Crystal, Symmetry, Case, Theory, Magnetization M [μB per atom]
Y2RuCo, Fm-3m, "(110) surface, 7.1 Å film", PBEsol+SOC, 0.25